Computed values

compound	symmetry	functional	theoretical absorption onset energy minus bandgap [eV]	direct absorption onset at α = 10 μm⁻¹ [eV]	α at 589 nm (direct transitions only) [per μm]	photovoltaic efficiency limit of a 0.5 μm film from direct optical transitions [%]
Na₈CmSi₆O₁₈	R3̄m	r2SCAN shifted to the HSE06 gap	0.58	2.08	14	15.9
strontium gold nitride Sr₂AuN	R3m	r2SCAN shifted to the HSE06 gap	0.16	2.04	12	27.5